Hg2ZnS3 (space group Cmc2_1, No. 36), N substitutional on S (N_S), under growth conditions most conducive to the defect, on the 4a site at (0, 0.36, 0.85)
functional: r²SCAN with HSE06 band edges
defect formation energy at mid-gap: 3.84 eV

Sb2S3 (diantimony trisulfide) (space group C2/m, No. 12), Al substitutional on Sb (Al_Sb), Wyck. 4i, x/a = 0.25, y/b = 0, z/c = 0.68
functional: r²SCAN+rVV10 with HSE06 band edges
remark: further charges may be stable
ZPL (e⁻ capture at q = -1): 1.06 eV
Franck–Condon relaxation energy on electron trapping by the -1 charge state: 1.00 eV
average phonon energy for electron capture in charge state -1: 16 meV
lower bound on the electron–phonon coupling strength (Huang–Rhys S) for electron capture at defect charge -1: 60.8
classical nonradiative multiphonon (NMP) barrier for electron capture in charge state -1: 0.00 eV

NbxCr1−xSi2 (x = 0.722) (space group P6_222, No. 180), random substitutional alloy
functional: r2SCAN
V/N: 14 Å3/atom

GdAgSi(10-10) (space group P-62m, No. 189), terminated by GdAgSi over Ag
functional: r2SCAN
work function: 3.4 eV

Ti6C5(1 3 1) (space group C2/m, No. 12), terminated by Ti6C5 over Ti6C5
functional: r2SCAN
surface energy γ: 2.0 J m⁻²

La3Ni2In3(0 0 1) (space group C2/m, No. 12), terminated by a half layer of In over La
functional: r2SCAN
surface energy γ: 0.9 J m⁻²

Ag3HfF7 (space group Cm, No. 8), Ag interstitial (Ag_i), under the most favorable growth conditions for the defect
functional: r²SCAN with HSE06 band edges
E_f(q = +1, EF = E_VBM): -1.35 eV

triclinic tungstia, O vacancy (V_O), Wyck. 2i, x/a = 0.22, y/b = 0.03, z/c = 1.01
functional: r²SCAN with HSE06 band edges
remark: further charges may be stable
charge-state transition level (+2/+1) referenced to the VBM: 2.93 eV
charge-state transition level (+2/+1) under the CBM: 0.04 eV
charge-state transition level (+1/0) referenced to the VBM: 2.96 eV
charge-state transition level (+1/0) under the CBM: 0.01 eV

tetragonal scheelite BiVO4 (space group I41/a), Pb on Bi's site
functional: DD-RSH-CAM
charge-state transition level (+1/−1) referenced to the VBM: 1.05 eV
charge-state transition level (+1/−1) under the CBM: 2.85 eV

Sr2O(CN2) (space group R-3m, No. 166), Sr vacancy (V_Sr)
functional: r²SCAN with HSE06 band edges
emission FWHM at room temperature for electron capture in charge state -1: 0.56 eV

Ag2W2O7 (silver pyrotungstate) (space group P-1, No. 2), Nb substitutional on W (Nb_W), Wyck. 2i, x/a = 0.23, y/b = 0.79, z/c = 0.05
functional: r²SCAN with HSE06 band edges
remark: further charges may be stable
charge-state transition level (0/−1) referenced to the VBM: 0.58 eV
charge-state transition level (0/−1) under the CBM: 2.28 eV

Rb2Li2SiO4 (space group P-1), Ce on Li's site
functional: HSE06
charge-state transition level (+3/+2) referenced to the VBM: 0.16 eV
charge-state transition level (+3/+2) under the CBM: 5.57 eV
charge-state transition level (+2/+1) referenced to the VBM: 4.15 eV
charge-state transition level (+2/+1) under the CBM: 1.58 eV
charge-state transition level (+1/0) referenced to the VBM: 5.09 eV
charge-state transition level (+1/0) under the CBM: 0.64 eV